Within r2SCAN ΔSCF, the metal atom (of those within 4 Å) whose 1s level changes most at interstitial H (charge +1) in amorphous indium gallium oxide with an atomic In:Ga ratio of 2:1 (remark: not checked against measurements; a learned potential made the glass; some sites include a lasting rearrangement of the glass) is found to have a 1-standard-deviation spread of the Ga 2p XPS chemical shift over the 14 sites at which that atom is gallium of 0.16 eV and a 1-standard-deviation spread of the In 3d XPS chemical shift over the 19 sites at which that atom is indium of 0.24 eV.
Nitrogen substituting for phosphorus complexed with hydrogen in an interstitial position in InP (charge 0, spin 1/2, about C3v symmetry, nucleus: In with 1 H at 2.32 Å and 3 P at 2.55 Å, with the most spin) was studied in PBEsol on HSE06 geometries, where its atomic spin population (Voronoi partitioning) equals 0.213 electrons.
Within ωB97X-D3(BJ), the reactant complex of the gas-phase insertion WH2Cp2 + SiF2 → WH(SiHF2)Cp2 (singlet state) is found to have a W-H bond length (bond that breaks during the reaction) of 1.71 Å, a tungsten-hydrogen bond order from Mayer analysis for the bond that the reaction breaks of 0.70, a W–Si distance (bond formed in the reaction) of 3.10 Å, a Mayer bond order for the tungsten–silicon bond established in the course of the reaction of 0.47, a Si–H distance (bond formed in the reaction) of 2.04 Å and a Mayer bond order for the silicon–hydrogen bond established in the course of the reaction of 0.17.
Within r2SCAN on r2SCAN+rVV10 geometries, a freestanding (100)-oriented antipolar Pbca Hf$_{0.5}$Zr$_{0.5}$O$_2$ thin film with a thickness of 6 cation layers (indices in the a, b, c = 10.0, 5.2, 5.1 Å setting, Hf/Zr alternating plane by plane, after adsorption of 1 NH$_3$ per side per 27 Å² cell) (remark: not checked against measurements) is found to have a specific surface energy (mean of both faces, relative to the crystal and free NH3 at 0 K) of 1.08 J m⁻², an excess energy over the bulk monoclinic (P21/c) polymorph and free NH$_3$ molecules at 0 K of 339.2 meV per cation and a relative energy of the parent bulk polymorph, referenced to bulk monoclinic P21/c of 40.9 meV per cation.
An O atom (bonded to 2 In and 2 Zn; 2.61 Å from the defect) at an O vacancy holding two H (charge 0; as two H on metals; the missing O was bonded to 3 In and 1 Zn; nearest metals In at 2.0 Å, In at 2.1 Å, Zn at 2.5 Å, In at 2.6 Å and Zn at 3.2 Å) in In-Ga-Zn oxide (amorphous, 2:1:3 metal atomic ratio) was studied in LAK on r2SCAN geometries (remark: such values missed their lab check; a learned potential made the glass; the sign means little, as η is near 1), where its oxygen-17 quadrupolar coupling C_Q equals 2.80 MHz.
Rh$_2$Si (Pnma) (Co$_2$Si prototype, b < a < c setting, pure shear stress on (101) along [010], other strains free to relax) was studied in DFT-PBEsol, where its τ$_{true}$(γ = 15.8%) equals 11.8 GPa and its τ$_{true}$(γ = 17.5%) equals 11.4 GPa.
HfH(NH)* → HfH* + NH* on Hf/N-terminated HfN(100) was studied in RPBE//rev-vdW-DF2 (remark: this method puts whole depositions too far uphill), where its ΔE of reaction with adsorbates at infinite separation equals 2.02 eV.
Within ωB97M-V//ωB97X-D3(BJ), gaseous BMe2(SiMe3) (name: dimethyl(trimethylsilyl)borane) is found to have a positive-ion energy change on relaxing from the neutral's geometry of -0.90 eV.
O vacancy with added F near the amorphous HfO$_2$/amorphous Al$_2$O$_3$ interface (5.0 angstroms inside the Al$_2$O$_3$ (amorphous) from interface 1) was studied in HISS (remark: one site in one model; shallow levels aren't counted), where its stable defect charge from VBM to CBM of amorphous HfO$_2$ equals 1 e.
Within r2SCAN ΔSCF on r2SCAN+rVV10 geometries, an N atom (in C9H17N2Zr; bonded to 2 C and Zr, and to In of the surface) of the adsorbed product of the step O-H* + ZrCp(NMe2)3 → O-Zr(C5H5)(NMe2)2* + HNMe2 on OH-terminated bixbyite In$_2$O$_3$(111) with a bridging OH density of 3.4 nm⁻² (adsorbate coverage of 0.56 per nm²) (remark: not checked against measurements; the product may have lower forms) is found to have a ΔE$_B$ N 1s relative to ZrCp(NMe2)3 in the gas phase, N with 2 C and Zr neighbours, averaged over 3 atoms of -0.06 eV, an initial-state part of the N 1s shift (relative to N bonded to 2 C and Zr in gaseous ZrCp(NMe2)3, a mean over 3 such atoms) of 1.02 eV and a final-state (screening) part of the N 1s shift (relative to N bonded to 2 C and Zr in gaseous ZrCp(NMe2)3, a mean over 3 such atoms) of -1.08 eV.
Within HISS, an As DB (backed by 2 Ga) near the Al$_2$O$_3$/GaAs(001) interface (As-terminated GaAs) (0.7 Å into the GaAs from interface 1, the upper As-terminated (001) face of GaAs against Al2O3, total charge +1, reaction: As-H → bare As + H in a nearby bond) (remark: one path at one site in one model; the bonds that change differ from those named; not checked against measurements) is found to have a product-state energy relative to the isolated neutral passivated site and a hole at the top of the GaAs valence band of 0.88 eV.
Within r2SCAN+rVV10, a parallel-plate capacitor of wurtzite-type Al$_{0.67}$Sc$_{0.33}$N(0001) with both Mo(110) plates grounded (8 cation planes thick, ordered alloy with zigzag chains of the rarer cation, bcc Mo strained to fit the film, single domain, with Ga in place of all the outermost cations at its top interface, polarized toward the top interface) (remark: the same calculation in HSE06 missed its lab check) is found to have an electron Schottky barrier height with polarization pointing away from the interface of 0.94 eV, an E$_C$ − E$_F$ at the interface that the polarisation points towards of 2.05 eV, an E$_F$ − E$_V$ at the interface that the polarisation points away from of 2.39 eV and a hole Schottky barrier height with polarization pointing toward the interface of 1.28 eV.
Within DFT (r2SCAN), Sc at the Σ3 (110) twist grain boundary in bcc Mo (one solute atom per 0.84 nm²) (remark: this method missed its lab check) is found to have an E$_{seg}$,min (from a bulk Mo substitutional site, negative if bound) of 0.12 eV.
Within DFT (r2SCAN), an O atom (bonded to 1 In and 3 Zn at 1.93 to 2.27 Å) in amorphous indium zinc oxide with an atomic In:Zn ratio of 2:1 (melt-quench model no. 8, without defects) (remark: such values missed their lab check; a learned potential made the glass; the sign means little, as η is near 1) is found to have an oxygen-17 quadrupolar coupling C_Q of 1.94 MHz and a quadrupole asymmetry parameter η of 0.98.
K migration by the vacancy mechanism in Ta2C (P-3m1) (on Ta's site, paired with a vacancy of Ta) was studied in optB86b-vdW on r2SCAN geometries (remark: not checked against measurements), where its solute–vacancy binding energy (positive = attractive) equals 2.85 eV.
Within DD-r2SCAN, As on Si's site next to Pt on Si's site in diamond cubic Si (Fd-3m) (net spin 1 μB at charge 0 and 2 μB at charge -1) (remark: the spin is unsure; such values missed their lab check) is found to have a 0 K emission peak width (FWHM) for capture of a VBM hole by the -1 charge state of 0.12 eV.
Within r2SCAN ΔSCF on r2SCAN+rVV10 geometries, a Si atom (in SiH; bonded to H, and to 4 Cu of the surface) of the adsorbed product of the step SiH2* → SiH* + H* (earlier: SiH4 dissociates at its bond to H, then the fragment gives H to the face) on bare Cu(111) (coverage 1.14 per nm²) (remark: not checked against measurements; the product may have lower forms) is found to have a XPS chemical shift of Si 2p3/2 vs. Si bonded to 4 H in SiH$_4$(g) (adsorbate-free surface work function added) of -3.40 eV, a silicon 2p3/2 chemical shift (initial-state part, relative to silicon bonded to 4 H in SiH$_4$ vapour, after adding the work function of the surface without adsorbates) of 1.06 eV and a final-state (FS) term of the Si 2p3/2 CLS (ref. Si bound to 4 H in SiH$_4$ gas, adsorbate-free surface WF added) of -4.46 eV.
Within DFT (r2SCAN), an O atom (bonded to 4 Zn at 1.92 to 2.13 Å) in amorphous In-Ga-Zn oxide (In:Ga:Zn = 1:1:4) (defect-free, quenched sample 5) (remark: such values missed their lab check; a learned potential made the glass) is found to have an oxygen-17 quadrupolar coupling C_Q of 2.23 MHz and a quadrupole asymmetry parameter η of 0.85.
Iron substituting for gallium complexed with magnesium substituting for gallium in GaN (charge -1, spin 5/2, about Cs symmetry, nucleus: N with 2 Ga at 1.91 Å, 1 Fe at 1.92 Å and 1 Mg at 2.04 Å, 1.92 Å from the atom with the most spin) was studied in r2SCAN on HSE06 geometries, where its ¹⁴N nuclear quadrupole coupling constant equals -1.44 MHz and its atomic spin population (Voronoi partitioning) equals 0.236 electrons.
An O atom (neighbours Ga at 1.89 Å (which has 4 O), Ga at 1.92 Å (5 O), Ga at 2.07 Å (4 O); 2.68 Å from the defect) at an O vacancy with one H 3.3 Å away (charge 0; as H on metal; the missing O was bonded to 3 Ga; the metals nearest to the vacant site are Ga at 1.4 Å, Ga at 1.8 Å, Ga at 2.2 Å, Ga at 3.2 Å and Ga at 3.6 Å) in amorphous indium gallium oxide with an atomic In:Ga ratio of 1:5 was studied in DFT (r2SCAN) (remark: not checked against measurements; a learned potential made the glass; this form is never the stable one in HSE06), where its ¹⁷O isotropic hfcc equals -79.0 MHz, its smallest-magnitude principal value of the ¹⁷O hyperfine tensor equals -69.0 MHz, its intermediate-magnitude principal value of the ¹⁷O hyperfine tensor equals -69.0 MHz and its largest-magnitude principal value of the ¹⁷O hyperfine tensor equals -100 MHz.
Within PBEsol (partly with r2SCAN force constants) + T-matrix and Boltzmann transport, chromium in an interstitial position in GaAs (defect conc. 1E20/cm3, q = +1, 5 unpaired e⁻, excl. free-carrier scattering) (remark: the same calculation in r2SCAN missed its lab check on dopants that give free carriers; the defect's scattering is probably a little low; leaves out scattering by the defect's spin or reorientation) is found to have a reduction in lattice thermal conductivity at 300 K of 40 % and a Δ(1/κ) at 300 K of 18 m K/kW.
Within DFT (r2SCAN), tantalum substituting for hafnium complexed with hydrogen in an interstitial position in monoclinic HfO$_2$ (P2$_1$/c) (charge -1, C1 symmetry, atom: the defect's H, with 1 Ta, 3 O and 1 Hf as neighbours) is found to have a largest principal self-force constant with all other atoms frozen of 11.5 eV/Å², a second-largest eigenvalue of the single-atom Hessian (all other atoms frozen) of 6.01 eV/Å², a smallest eigenvalue of the on-site force-constant matrix with all other atoms held fixed of 3.28 eV/Å² and a harmonic zero-point energy difference (H minus D) of 71 meV.
Within DFT (r2SCAN), diffusion of interstitial iron in Ni$_2$Si (Pnma) (lattice constants ordered as b < a < c) (remark: not checked against measurements) is found to have an E$_m$ along [010] of 0.68 eV, a barrier to migration parallel to the (001) plane of 0.69 eV, a migration barrier in all three dimensions of 0.73 eV, a formation energy of the highest transition state for Fe migration, referenced to bulk Fe of 4.42 eV, an energy cost of the true interstitial over the most stable form, where it replaces a host atom on its site of 0.29 eV and an E$_m$ for the direct interstitial mechanism, solute never residing on a host site of 1.09 eV.
Within r2SCAN+rVV10, the band of the N-H stretch of NH bonded to three Al (one mode per cell) at the reacting site after the step N-H* + N-Hf(NH2)3* → (N)2Hf(NH2)2* + NH3 (earlier: HfCl4 binds at N-H and loses Cl as HCl, then NH3 replaces the grafted group's Cl with NH2, releasing HCl (three times)) on AlN(10-10), with one NH2 on each top Al and one H on each top N (0.9 nm² cell) (remark: the product may have lower forms) is found to have a mean length of the bonds involved in the stretch of 1.026 Å and a Cartesian force constant of the bonded pair projected onto the bond axis of 37.4 eV/Å².
Within DFT (r2SCAN), an extra Pb atom in hydrogenated amorphous silicon nitride (SiN:H) with 20% H (charge 0, mean over cells' lowest sites) (remark: the glass is a bond-switching model; the guest binds to a flaw of the glass in some cells) is found to have a Bader effective charge of Pb, positive for electron loss of 1.19 e and a total magnetic moment of 0.0 μB.
Within r2SCAN+rVV10, interstitial Li in As2Se3 (C2/m) (remark: this charge state isn't settled) is found to have a Bader charge of the Li atom in charge state -1 of 0.89 e.
Within DFT-PBEsol, rock-salt MgO with 4 Y for Mg and 2 Mg vacancies per 16 formula units (most stable configuration found, fully relaxed, C2 symmetry, pseudocubic a ≤ b ≤ c, clamped single-domain values at 0 K) (remark: the same calculation in r2SCAN+rVV10 missed its lab check; r2SCAN+rVV10 misses the rise in permittivity seen in real (Be,Mg)O films) is found to have a mean static dielectric constant ε$_0$ of 23.2, a static dielectric tensor component ε$_{aa}$ of 11.5, a b-axis static k value of 29.0 and a c-axis static κ of 29.0.
Within DFT (r2SCAN), a near-interface V_Si for HfO$_2$/SiO$_2$ on Si$_{0.75}$Ge$_{0.25}$(001) with the in-plane lattice constant of Si (distance into Si$_{0.75}$Ge$_{0.25}$ from interface 4 of 3.1 Å, interface 4 being the lower (001) face of Si$_{0.75}$Ge$_{0.25}$ against SiO$_2$, neighbours 2 Ge + 2 Si) (remark: one site in one model; a nearby site is lower; a lower state of another sort isn't counted; not converged with the cell's size; the same calculation in HSE06 missed its lab check) is found to have an effective correlation energy U_eff at charge state 0 of 0.15 eV and an effective correlation energy U_eff at charge state -1 of 0.43 eV.
Yttrium substituting for niobium in ferroelectric LiNbO$_3$ (Δμ$_i$ = 0 for all elements, relative to the elemental phases) was studied in hybrid DFT (HSE06) (remark: a hybrid suits this metal reservoir poorly; not checked against measurements), where its formation energy with the Fermi level at midgap equals 1.04 eV and its defect formation energy at the valence band maximum (q = 0) equals 3.12 eV.
strontium- and zirconium-codoped wurtzite GaN, with 8.33% and 8.33% of cation sites occupied, respectively (no applied stress, one SQS realization with cell contents Ga$_{40}$Sr$_4$Zr$_4$N$_{48}$, uniformly poled (one domain)) was studied in r2SCAN+rVV10 (remark: not checked against measurements), where its C11 equals 285 GPa, its C12 equals 130 GPa, its C13 equals 105 GPa, its C33 equals 294 GPa and its C44 equals 76 GPa.
Within DFT (r2SCAN), vacancy-mediated migration of indium in ZrB$_2$ (P6/mmm) (on the Zr sublattice, in a pair with one Zr vacancy) is found to have a Bader charge on In at the saddle point of 0.72 e, a μ(In) at the transition state of 0 μB, a transition-state relaxation volume of 4.4 Å3, a d$_{min}$(In-B) at the TS of 2.42 Å and a d$_{min}$(In-Zr) at the TS of 2.71 Å.
An O atom (of a hydroxyl; neighbours In at 2.26 Å (which has 5 O), In at 2.27 Å (6 O), In at 2.37 Å (6 O); H at 0.978 Å; 0.98 Å from the defect) at interstitial H (charge +1; as a hydroxyl; nearest metals In at 2.6 Å, In at 2.7 Å, In at 2.7 Å, In at 2.8 Å and In at 2.9 Å) in amorphous indium zinc oxide with an atomic In:Zn ratio of 1:1 was studied in r2SCAN ΔSCF (remark: a learned potential made the glass; without the cell's charged background, about 0.2 eV higher per unit of positive charge), where its O 1s core-level binding energy shift relative to the O average in the defect-free film equals 1.98 eV.